Computed values

1. Co3Zn4 intermetallic (space group R-3m, No. 166), fixed Ir3Zn4 cell: PBEsol+SOC largest orbital moment on one atom, in size 0.109 μB
2. zirconium tin oxide ZrSn2O6 (space group P-31m, No. 162): rigid-ion Morse (force field) shear modulus (Hill average) 121.7 GPa, Young's modulus (Hill average) 308.8 GPa, elastic constant C11 392.9 GPa, elastic constant C12 148.8 GPa, elastic constant C13 165.9 GPa, elastic constant C33 280.4 GPa
3. yttrium silver selenide YAgSe2 (space group C2/m, No. 12): PET-OMAD-S (machine-learned potential) shear modulus (Hill average) 19.11 GPa, Young's modulus (Hill average) 49.97 GPa, Poisson's ratio (Hill average) 0.308, longitudinal speed of sound in a polycrystal 3.414 km/s, transverse speed of sound in a polycrystal 1.800 km/s, elastic Debye temperature 205.0 K
4. Al4B2N4AsP (space group Cm, No. 8), fixed Ga4B2N4AsP cell: HSE calculated band gap 1.54 eV
5. NbCo3 (space group I4/mmm), at 1.5 GPa: GGA-PBEsol change in volume -0.630 %
6. Ga4N3P (space group R3m, No. 160), pressurized to 2 GPa: r²SCAN volume 13.2 Å³/atom
7. Ti3Pt4 intermetallic (space group I4/mmm, No. 139): GAM density of states within about 0.2 eV of the Fermi level 1.056 states/eV per atom
8. indium telluride In7Te10 (space group R32, No. 155), pressurized to 6 GPa: GGA-PBEsol mean electron mass 0.33 m_e
9. strontium chromium oxide SrCr2O5 (space group P21/m, No. 11): HSE largest spin moment on one atom 1.641 μB
10. Sn4Pb2STe5 (space group P3m1, No. 156), [11-20] axis strained by +3%, remaining dimensions unchanged: r²SCAN (remark: doubtful: the cells may differ in a second way, such as a distortion that only some of them made, so their differences needn't come from the stated change) calculated band gap 0.55 eV
11. L12 FePd3 (space group Pm-3m), at 2.5 GPa: DFT-LDA volume 13.5 Å³/atom
12. MnN2S2 (space group P-3m1): r²SCAN+rVV10 density 2.609 g/cm³, mean distance to the nearest neighbour 1.845 Å, lattice constant a 3.357 Å, lattice constant c 9.593 Å, mean distance from the S site to its 3 nearest neighbours 2.337 Å
13. In2AlNAs2 (space group P-3m1, No. 164): WC density of states within about 0.2 eV of the Fermi level 0.353 states/eV per atom
14. Au3NbS3Se (space group R3m, No. 160): PET-OMat-S (machine-learned potential) (remark: without LO-TO splitting) top optical phonon 366 cm-1
15. ScNbMnFe intermetallic (space group P42/mmc, No. 131), +1.5% (001) biaxial strain: MS-PBEl (remark: doubtful: the cell isn't fully relaxed) net moment 0.00 μB/atom
16. zinc copper sulfide Zn3CuS4 (space group P-43m, No. 215): SevenNet-0 (machine-learned potential) shear modulus (Hill average) 25.48 GPa, Young's modulus (Hill average) 68.58 GPa, elastic constant C11 93.71 GPa, elastic constant C12 64.28 GPa, elastic constant C44 36.81 GPa, Poisson's ratio (Hill average) 0.346
17. HfZr2Co9 intermetallic (space group R-3m, No. 166), -2% (0001) biaxial strain: GGA-PBEsol calculated band gap 0.00 eV
18. Sc5IrGa2 intermetallic (space group I4/mmm, No. 139): r²SCAN density 6.056 g/cm³, mean distance to the nearest neighbour 2.867 Å, lattice constant a 4.728 Å, lattice constant c 13.65 Å, mean distance from the Sc site to its 14 nearest neighbours 3.107 Å
19. PdRu6Sn4 intermetallic (space group P3m1, No. 156), pressurized to 9 GPa: DFT-LDA net moment 0.00 μB/atom
20. Kr (space group P63/mmc, No. 194), -1% axial strain in the [1-100] direction: rVV10 volume 41.9 Å³/atom
21. Cs6RbKCu4P4 (space group Cm, No. 8): DFT-LDA (remark: doubtful: it includes the strain energy of another functional's geometry) energy of formation -0.34 eV/atom
22. Ba2Ag2TiSe4S (space group Cm): r²SCAN (remark: doubtful: it includes the strain energy of another functional's geometry) energy of formation -1.36 eV/atom
23. scandium cobalt gallium germanide Sc3CoGa3Ge2 (space group P-62m, No. 189): r²SCAN+rVV10 energy of formation -0.74 eV/atom
24. Ru4PtNi (space group Cm), Cm order with 50% unlike pairs: MACE-MPA-0 (machine-learned potential) volume 13.7 Å³/atom
25. zirconium ruthenium iron silicide ZrRuFeSi (space group F-43m, No. 216): GGA-PBEsol bulk modulus 229 GPa
26. GeSiC (space group I-4m2, No. 119), -1.5% (001) biaxial strain: GFN1-xTB (tight binding) volume 14.8 Å³/atom
27. erbium palladium oxide ErPdO2 (space group R-3m, No. 166): SevenNet-0 (machine-learned potential) elastic constant C44 12.24 GPa, Poisson's ratio (Hill average) 0.396, longitudinal speed of sound in a polycrystal 4.399 km/s, transverse speed of sound in a polycrystal 1.827 km/s, elastic Debye temperature 243.5 K
28. C6H4BCl3N2Se (space group C2/m, No. 12), pressurized to 1.5 GPa: r²SCAN+rVV10 (remark: doubtful) hole mass (harmonic mean over directions) 1.945 m_e
29. strontium platinum iodide SrPtI6 (space group R-3m, No. 166): PET-OMat-S+D3(BJ) (machine-learned potential) lowest optical phonon at the zone centre (negative if imaginary) -43.96 cm⁻¹
30. barium copper silver oxide Ba2CuAg3O4 (space group C2/m, No. 12), +1.2% (001) biaxial strain: CHGNet 0.3.0 (machine-learned potential) volume 19.2 Å³/atom
31. Cd5ZnSSe5 (space group P3m1, No. 156): r²SCAN mean electron mass 0.11 m_e
32. magnesium zirconium titanium oxide Mg2ZrTiO6 (space group P4/mmm, No. 123): HSE calculated smallest direct gap 2.410 eV